DFT results

compound	system	theory	remark	net Ru atom uptake per ALD cycle at 300 °C [atoms/nm²]	net Ru atom uptake per ALD cycle at 400 °C [atoms/nm²]
Ru(DMPD)(EtCp)/(CH3)3CNH2 thermal ALD process for Ru on Ru(0001)	doses: 10 Pa for 2 s then 100 Pa for 10 s, with 5 s purges, dmpd: 2,4-dimethylpentadienyl	a mean-field microkinetic model on RPBE//rev-vdW-DF2 (worse than guessing on published processes)	this model missed its lab check; the model has no sink for the precursor's carbon, so any that stays limits growth; no growth of Ru, with solid C favoured; that may be false, as this functional puts deposition too far uphill	0.00	0.00